First-principles data

| Compound | Symmetry | Case | Theory | Result |
|---|---|---|---|---|
| Ce3Ga | No. 221 | at 2 GPa | LDA | lowest zone-centre optic mode frequency (negative when imaginary) 42.41 cm⁻¹ |
| BaFe2HfO6 | R-3c | - | r2SCAN | net magnetic moment μ 0.00 μB per atom |
| La2Ti2O5Se | No. 123 | - | PBEsol | volume per atom 14.1 Å³/atom |
| GaAlSbAs | No. 160 | - | PBEsol | lowest zone-centre optic mode frequency (negative when imaginary) 53.22 cm⁻¹ |
| AgBiPCl | - | 2D sheet, -1% biaxial strain in its plane | MACE-MPA-0 (machine-learned potential) | energy difference ΔE with respect to the unstrained lattice 0.702 meV/atom; avg. in-plane σ2D (tension > 0) -0.341 N/m |
| KLaHf2O6 | No. 123 | - | PBEsol | computed band-gap energy 3.42 eV |
| layered Li2MnO3 | C2/m | at 12 GPa | LDA | net magnetic moment μ 0.00 μB per atom |
| MgW | No. 65 | +1.5% biaxial strain in the (001) plane, other dimensions held | PET-OMAD-S (machine-learned potential) | energy difference ΔE with respect to the unstrained lattice 9.682 meV/atom; direction-averaged in-plane stress σip (positive for tension) 6.063 GPa |